| crystal | symmetry | system | method | remark | result | experimental value |
|---|---|---|---|---|---|---|
| Na2Mo2O7 | Cmce | - | r2SCAN | - | formation energy per atom -2.2 eV per atom | formation enthalpy -2245.1 kJ/mol (298 K) |
| Ba2TaNb4O9 | P4/mmm, No. 123 | - | r2SCAN | - | shear modulus G 117 GPa; Young's modulus (Y) 293 GPa | - |
| HgTe4 | P3_121, No. 152 | temperature: 300 | r2SCAN+rVV10 | - | c-axis phonon thermal conductivity κph at room temperature (Boltzmann transport equation, r²SCAN meta-GGA) 0.62 W/(m K) | - |
| NiAs2 | Pa-3 | temperature: 300 | Boltzmann equation in PET-MAD, on a structure that the potential relaxed and DFT didn't | - | isotropic average of the lattice thermal conductivity κl at room temperature from MLP-based BTE calculations 27.70 W/(m K); κL along the highest-κL direction (BTE, MLIP, 300 K) 27.70 W/(m K); smallest eigenvalue of κ_lat (ML potential, phonon BTE, T = 300 K) 27.70 W/(m K); max-to-min anisotropy ratio of the phonon thermal conductivity at room temperature from BTE calculations with a machine-learned force field 1.00; κL,avg (300 K, isotopically pure, BTE, MLIP) 27.92 W/(m K); mean relative phonon linewidth at room temperature (BTE, machine-learning potential) 0.34 % | - |
| La16Al15SbO48 | R3, No. 146 | - | r2SCAN | - | shear modulus G 104 GPa; Young's modulus (Y) 263 GPa | - |
| MgV2O3 | P-3m1, No. 164 | - | r2SCAN+U | - | formation energy per atom -2.4 eV per atom | - |
| Pt2TiO6 | P4_2/mnm, No. 136 | - | r2SCAN+U | - | minimum directional thermal expansion coefficient at room temperature (r2SCAN+U) 2.2 ×10⁻⁶ K⁻¹; r2SCAN+U linear expansion coefficient αL along the direction of greatest thermal expansion at room temperature 3.8 ×10⁻⁶ K⁻¹ | - |
| MgBe3O4 | P-43m, No. 215 | - | r2SCAN | - | incompressibility 191 GPa | - |
| MnCoZn2 | Immm | - | r2SCAN, at 300 K with vibrations | - | r2SCAN volume at room temperature including vibrational effects 13.02 Å³ per atom | - |
| SiSeS | I-42d, No. 122 | temperature: 300 | Boltzmann equation in PET-MAD, on a structure that the potential relaxed and DFT didn't | - | isotropic average of the lattice thermal conductivity κl at room temperature from MLP-based BTE calculations 1.27 W/(m K); κL along the highest-κL direction (BTE, MLIP, 300 K) 1.31 W/(m K); smallest eigenvalue of κ_lat (ML potential, phonon BTE, T = 300 K) 1.20 W/(m K); max-to-min anisotropy ratio of the phonon thermal conductivity at room temperature from BTE calculations with a machine-learned force field 1.09; κL,avg (300 K, isotopically pure, BTE, MLIP) 1.29 W/(m K); mean relative phonon linewidth at room temperature (BTE, machine-learning potential) 1.10 % | - |
| LiNiH3 | Pm-3m, No. 221 | - | r2SCAN | - | density ρ 3.44 g/cc; formation energy ΔEcp relative to the most competing phases -21 meV/atom; atomization energy per atom 2.93 eV per atom; total DOS at the Fermi energy 0.14 per eV per atom | - |
| Ba2CaSb2 | I-42d, No. 122 | - | HSE06 | - | computed band gap Eg 0.7 eV | - |
| GdMnNi2Sb2 | I-42d | - | r2SCAN | - | incompressibility 97 GPa | - |
| Hf4NiPt3 | Pmm2, No. 25 | - | r2SCAN | - | density ρ 15.60 g/cc; formation energy ΔEcp relative to the most competing phases 15 meV/atom; atomization energy per atom 6.92 eV per atom; total DOS at the Fermi energy 0.45 per eV per atom | - |
| Ti2O3 | Pbca, No. 61 | gap: own, wavelength: 880, thickness: 30 | r2SCAN+U | - | computed absorption onset offset E_onset − Eg 0.02 eV; computed EP at the smallest direct gap 0.08 eV; index of refraction at 880 nm 3.03; optical anisotropy Δn (880 nm) 0.345 | - |
| YSiI | P-3m1, No. 164 | - | r2SCAN | - | incompressibility 23 GPa | - |
| MgWMoN4 | P2/m, No. 10 | temperature: 300 | r2SCAN | - | phonon thermal conductivity κph in the direction where it is highest, from the Boltzmann equation with r2SCAN at room temperature 87.91 W/(m K); mean κ_lat at room temperature with no phonon–isotope scattering (r2SCAN phonon BTE) 65.94 W/(m K); τ_4ph⁻¹/τ_tot⁻¹ for heat-carrying modes (r2SCAN-BTE, T = 300 K) 1.5 %; phonon mean free path at 50% cumulative lattice thermal conductivity at room temperature (BTE, r2SCAN) 150.8 nm; κ_lat along the a axis at room temperature from the phonon Boltzmann equation in r2SCAN 56.53 W/(m K); lattice contribution to the thermal conductivity along b at room temperature (Boltzmann transport, r2SCAN meta-GGA) 87.91 W/(m K) | - |
| Cu3Ge15O26 | P1 | - | r2SCAN | - | total magnetic moment per atom 0.0 μB per atom | - |
| CoMnSe2 | I-42d | - | HSEsol | - | formation energy per atom -0.8 eV per atom | - |
| Li3Ti4O8 | P-4m2 | - | PBEsol | the magnetic order is undecided | maximum on-site magnetic moment 0.23 μB; μ0M 0.04 T; unsigned degree of spin polarisation at EF 41 %; ferromagnetic stabilization energy relative to the lowest competing magnetic order -1 meV per magnetic atom | - |
| Rb3Au7(110) surface | Cmmm, No. 65 | - | r2SCAN | - | surface energy 0.4 J m⁻² | - |
| baddeleyite-type TiO2 | P2_1/c, No. 14 | - | r2SCAN | - | computed Eg^dir 2.77 eV | TiO2 (anatase, I41/amd): smallest direct gap 3.5 eV |
| Li2MgMn3GeAs2 | P4/nmm | - | r2SCAN | - | formation energy per atom -0.6 eV per atom | - |
| VOF | I4/m, No. 87 | - | r2SCAN+U | - | maximum on-site magnetic moment 1.52 μB; μ0M 0.57 T; ferromagnetic stabilization energy relative to the lowest competing magnetic order 2 meV per magnetic atom | - |
| Pd7Ga2O10 | P2/m | - | r2SCAN | - | total magnetic moment per atom 0.0 μB per atom | - |
| ZnCoSe2 | P-4m2, No. 115 | - | harmonic phonons (r2SCAN, with PBEsol+U's Born charges) | - | min ω_opt(Γ) (r2SCAN, < 0 if imaginary) 79 1/cm; max. phonon frequency at q = 0 (r2SCAN, without NAC) 251 1/cm; lowest r2SCAN vibrational frequency among modes that double the unit cell (negative for an imaginary mode) 55 1/cm; frequency of the most unstable phonon mode from r2SCAN (negative, or 0 if all modes are stable) 0 1/cm; r²SCAN maximum phonon frequency ω_max 263 1/cm; r²SCAN mean phonon frequency 163 1/cm | - |
| Hg2MoO4 | P2/c, No. 13 | - | r2SCAN | - | cell volume per atom 19 Å³ per atom | - |
| BeCo2S4 | Fd-3m | (311) surface, no spin | r2SCAN | may be polar | surface energy 1.1 J m⁻² | - |
| Ga4As4H4IBr3 | Pm, No. 6 | - | r2SCAN+rVV10 | - | total magnetic moment per atom 0.0 μB per atom | - |
| GaO | Pnnm | - | r2SCAN | - | total magnetic moment per atom 0.0 μB per atom | - |
| AlO(OH) | R3m, No. 160 | - | r2SCAN, for one domain at 0 K | - | absolute value of the piezoelectric charge constant d33 along the c axis 15.0 pC/N | - |
| GeSb4Te6I2 | C2221 | - | r2SCAN | - | computed EP at the smallest direct gap 0.03 eV | - |